Calculated properties

We ran DFT (r2SCAN) on the 121Sb Mössbauer parameters of Hf4GaSb in P4/mcc and found that its δ_IS (Sb, rel. to InSb) is 1.67 mm/s, its quadrupole coupling eQV_zz at the Sb site is -10.92 mm/s, its principal component of the electric field gradient at the antimony site is 24.9 ×10²¹ V/m² and its asymmetry parameter of the electric field gradient at Sb is 0.00.

When the 121Sb Mössbauer parameters of Sc4C2BiSb in P-6m2 is calculated with DFT (r2SCAN), the δ_IS (Sb, rel. to InSb) is -0.55 mm/s, the quadrupole coupling eQV_zz at the Sb site is 14.87 mm/s, the principal component of the electric field gradient at the antimony site is -33.9 ×10²¹ V/m² and the asymmetry parameter of the electric field gradient at Sb is 0.00.

We ran DFT (r2SCAN) on the 121Sb Mössbauer parameters of MgPd6Sb in P4/mmm and found that its δ_IS (Sb, rel. to InSb) is 0.44 mm/s, its quadrupole coupling eQV_zz at the Sb site is -0.31 mm/s, its principal component of the electric field gradient at the antimony site is 0.70 ×10²¹ V/m² and its asymmetry parameter of the electric field gradient at Sb is 0.00.

When the 121Sb Mössbauer spectrum of AuSn2Sb2 in Pbam is calculated with r2SCAN+rVV10, the δ_IS (Sb, rel. to InSb) is -2.24 mm/s, the quadrupole coupling eQV_zz at the Sb site is 3.08 mm/s, the principal component of the electric field gradient at the antimony site is -7.03 ×10²¹ V/m² and the asymmetry parameter of the electric field gradient at Sb is 0.17.

We ran r2SCAN+rVV10 on the 121Sb Mössbauer parameters of Na2CeSb2S6 in C2/m and found that its δ_IS (Sb, rel. to InSb) is -8.51 mm/s, its quadrupole coupling eQV_zz at the Sb site is -1.78 mm/s, its principal component of the electric field gradient at the antimony site is 4.07 ×10²¹ V/m² and its asymmetry parameter of the electric field gradient at Sb is 0.19.

When the 121Sb Mössbauer parameters of PdAu2Sb6 in P-31m is calculated with r2SCAN+rVV10, the δ_IS (Sb, rel. to InSb) is -1.94 mm/s, the quadrupole coupling eQV_zz at the Sb site is -1.88 mm/s, the principal component of the electric field gradient at the antimony site is 4.29 ×10²¹ V/m² and the asymmetry parameter of the electric field gradient at Sb is 0.94.

We ran r2SCAN+rVV10 on the 121Sb Mössbauer parameters of La4SnSbSe2 in P2/m and found that its δ_IS (Sb, rel. to InSb) is 1.16 mm/s, its quadrupole coupling eQV_zz at the Sb site is -1.09 mm/s, its principal component of the electric field gradient at the antimony site is 2.49 ×10²¹ V/m² and its asymmetry parameter of the electric field gradient at Sb is 0.52.

We ran DFT (r2SCAN) on the 121Sb Mössbauer parameters of K3YSb2O6 in P-3m1 and found that its δ_IS (Sb, rel. to InSb) is 0.64 mm/s, its quadrupole coupling eQV_zz at the Sb site is 13.91 mm/s, its principal component of the electric field gradient at the antimony site is -31.7 ×10²¹ V/m² and its asymmetry parameter of the electric field gradient at Sb is 0.00.

We ran r2SCAN+rVV10 on the 121Sb Mössbauer parameters of Ba2AlSb2 in Ibam and found that its δ_IS (Sb, rel. to InSb) is 0.95 mm/s, its quadrupole coupling eQV_zz at the Sb site is 6.78 mm/s, its principal component of the electric field gradient at the antimony site is -15.5 ×10²¹ V/m² and its asymmetry parameter of the electric field gradient at Sb is 0.29.

When the 121Sb Mössbauer spectrum of Co3Sb(PO4)4 in Pm is calculated with DFT (r2SCAN), the δ_IS (Sb, rel. to InSb) is 7.88 mm/s, the quadrupole coupling eQV_zz at the Sb site is -5.21 mm/s, the principal component of the electric field gradient at the antimony site is 11.9 ×10²¹ V/m² and the asymmetry parameter of the electric field gradient at Sb is 0.64.

We ran r2SCAN+rVV10 on the 121Sb Mössbauer parameters of RbAu2SbSe4 in I222 and found that its δ_IS (Sb, rel. to InSb) is 0.35 mm/s, its quadrupole coupling eQV_zz at the Sb site is -0.56 mm/s, its principal component of the electric field gradient at the antimony site is 1.28 ×10²¹ V/m² and its asymmetry parameter of the electric field gradient at Sb is 0.59.

When the 121Sb Mössbauer parameters of K2Na2HgSb2 in R-3m is calculated with r2SCAN+rVV10, the δ_IS (Sb, rel. to InSb) is 0.73 mm/s, the quadrupole coupling eQV_zz at the Sb site is -9.98 mm/s, the principal component of the electric field gradient at the antimony site is 22.8 ×10²¹ V/m² and the asymmetry parameter of the electric field gradient at Sb is 0.00.

When the 121Sb Mössbauer spectrum of SrPd3Sb in Imma is calculated with DFT (r2SCAN), the δ_IS (Sb, rel. to InSb) is 2.32 mm/s, the quadrupole coupling eQV_zz at the Sb site is -5.27 mm/s, the principal component of the electric field gradient at the antimony site is 12.0 ×10²¹ V/m² and the asymmetry parameter of the electric field gradient at Sb is 0.25.

We ran r2SCAN+rVV10 on the 121Sb Mössbauer parameters of Sr2Bi4Sb in Fmmm and found that its δ_IS (Sb, rel. to InSb) is -2.62 mm/s, its quadrupole coupling eQV_zz at the Sb site is -10.15 mm/s, its principal component of the electric field gradient at the antimony site is 23.2 ×10²¹ V/m² and its asymmetry parameter of the electric field gradient at Sb is 0.05.

We ran DFT (r2SCAN) on the 121Sb Mössbauer spectrum of SrAu4Sb in F-43m and found that its δ_IS (Sb, rel. to InSb) is -3.34 mm/s and its quadrupole coupling eQV_zz at the Sb site is 0.00 mm/s.

We ran r2SCAN+rVV10 on the 121Sb Mössbauer parameters of Rb2AcSbTe4 in P2/m and found that its δ_IS (Sb, rel. to InSb) is -7.24 mm/s, its quadrupole coupling eQV_zz at the Sb site is 1.18 mm/s, its principal component of the electric field gradient at the antimony site is -2.70 ×10²¹ V/m² and its asymmetry parameter of the electric field gradient at Sb is 0.69.

We ran DFT (r2SCAN) on the 121Sb Mössbauer parameters of MgPd2Sb in P63/mmc and found that its δ_IS (Sb, rel. to InSb) is 0.66 mm/s, its quadrupole coupling eQV_zz at the Sb site is 3.15 mm/s, its principal component of the electric field gradient at the antimony site is -7.19 ×10²¹ V/m² and its asymmetry parameter of the electric field gradient at Sb is 0.00.

We ran r2SCAN+rVV10 on the 121Sb Mössbauer parameters of InSbTe3 in Pnma and found that its δ_IS (Sb, rel. to InSb) is -5.51 mm/s, its quadrupole coupling eQV_zz at the Sb site is 7.56 mm/s, its principal component of the electric field gradient at the antimony site is -17.2 ×10²¹ V/m² and its asymmetry parameter of the electric field gradient at Sb is 0.12.

We ran DFT (r2SCAN) on the 121Sb Mössbauer parameters of GaSb4F13 in I-4 and found that its δ_IS (Sb, rel. to InSb) is -6.97 mm/s, its quadrupole coupling eQV_zz at the Sb site is 16.05 mm/s, its principal component of the electric field gradient at the antimony site is -36.6 ×10²¹ V/m² and its asymmetry parameter of the electric field gradient at Sb is 0.11.

We ran DFT (r2SCAN) on the 121Sb Mössbauer parameters of RhPdSb in P4/nmm and found that its δ_IS (Sb, rel. to InSb) is 1.55 mm/s, its quadrupole coupling eQV_zz at the Sb site is 5.49 mm/s, its principal component of the electric field gradient at the antimony site is -12.5 ×10²¹ V/m² and its asymmetry parameter of the electric field gradient at Sb is 0.00.

We ran r2SCAN+rVV10 on the 121Sb Mössbauer parameters of La4Bi2SbTe in P2/m and found that its δ_IS (Sb, rel. to InSb) is 1.13 mm/s, its quadrupole coupling eQV_zz at the Sb site is -0.66 mm/s, its principal component of the electric field gradient at the antimony site is 1.50 ×10²¹ V/m² and its asymmetry parameter of the electric field gradient at Sb is 0.70.

When the 121Sb Mössbauer parameters of MgAu5Sb in P4/mmm is calculated with DFT (r2SCAN), the δ_IS (Sb, rel. to InSb) is -2.32 mm/s, the quadrupole coupling eQV_zz at the Sb site is -3.67 mm/s, the principal component of the electric field gradient at the antimony site is 8.37 ×10²¹ V/m² and the asymmetry parameter of the electric field gradient at Sb is 0.00.

When the 121Sb Mössbauer parameters of Ba3SrSb2O9 in P-3m1 is calculated with DFT (r2SCAN), the δ_IS (Sb, rel. to InSb) is 7.52 mm/s, the quadrupole coupling eQV_zz at the Sb site is -3.69 mm/s, the principal component of the electric field gradient at the antimony site is 8.41 ×10²¹ V/m² and the asymmetry parameter of the electric field gradient at Sb is 0.00.

We ran r2SCAN+rVV10 on the 121Sb Mössbauer parameters of Sn4Bi2Sb in R-3m and found that its δ_IS (Sb, rel. to InSb) is -0.87 mm/s and its quadrupole coupling eQV_zz at the Sb site is -0.13 mm/s.